Calculated properties

DFT-PBEsol gives PdCo [Pmmn, No. 59] an atomic volume of 12.7 Å3/atom.

DFT-PBEsol predicts that ordered AlP0.2As0.6Sb0.2(11-20) [R3m, No. 160] (8.1 Å thin film) has an EA of 4.35 eV.

DFT-PBEsol gives the (11-20) surface of CoTe [P63/mmc] (3.9 Å film) a density of states within about 0.4 eV of the Fermi energy of 0.897 states/eV per atom.

DFT-PBE predicts that Si_{As} (site 2 of 6) in ordered Ga0.5Al0.5As [Cm, No. 8] (5.56% Si-doped) has an a-axis lattice constant of 17.67 Å, a b lattice parameter of 4.068 Å, a unit cell dimension c of 8.137 Å, an avg. dopant–NN distance (4 neighbors) of 2.424 Å and a per-atom volume change ΔV/V0 of -0.177 %.

DFT-PBE predicts that Na2TaNbO6 [P4mm] has an E_f of -2.59 eV per atom.

SCAN gives a neutral O interstitial in Al3PAsSb [Cm] (36-atom cell) a calculated largest Eg near the Fermi energy of 1.255 eV and a calculated HOMO-LUMO energy gap ΔEHL of 1.255 eV.

GFN1-xTB (tight binding) gives I substituting for Se (site 2 of 4) in NbW3Se8 [P-6m2] (1 in 24) a density of states within about 0.4 eV of the Fermi energy of 0.372 states/eV per atom.

r2SCAN+rVV10 gives a neutral Ge-on-Pt antisite in PtNiGeSi [P21/m] (32-atom cell) a density of states within about 0.4 eV of the Fermi energy of 0.361 states/eV per atom.

DFT-PBEsol predicts that a slab cut parallel to the (0001) plane of CO2 (thickness of about 8 Å, with substitution of the outermost O by Se) has an avg. NN distance rNN of 1.430 Å, a distance between the outermost atomic planes of 9.257 Å and a first-neighbor distance from a substitutional site to the film's host atoms of 1.758 Å.

DFT-PBE gives B1 MgS(001) (7.8 Å thin film) an avg. NN distance rNN of 2.561 Å, a film thickness (nucleus to nucleus) of 5.356 Å and a shortest interatomic distance of 2.506 Å.

DFT-PBE gives YKS2(11-20) [R-3m, No. 166] (6.1 Å thin film) a surface formation energy of 0.74 J/m2.

LAK gives Pb2Cd3HgSe2Te4 [Cm] (remark: doubtful: it includes the strain energy of another functional's geometry) an E_f of -0.47 eV per atom.

GFN1-xTB (tight binding) predicts that V_{Mo} (q = 0) (site 1 of 3) in ordered W0.25Mo0.75S1.5Se0.5 [Cm, No. 8] (24 atoms/cell) (remark: doubtful: it relaxed to a cell whose proportions differ from the given one's by over 8%) has a calculated HOMO-LUMO energy gap ΔEHL of 0.027 eV.

SevenNet-l3i5 (machine-learned potential) predicts that In3PSb2 [Pmm2, No. 25] has an atomic volume of 33.0 Å3/atom.

hybrid DFT (HSE06) predicts that a two-dimensional crystal of 6H-CdI2 [P-3m1, No. 164] (2 layers thick) has an E_vac − E_VBM of 6.93 eV.

DFT (r2SCAN) predicts that H_{F} in silver subfluoride (Ag2F) [P-3m1, No. 164] (25% H-doped) (remark: doubtful) has a density of states within about 0.4 eV of the Fermi energy of 0.135 states/eV per atom.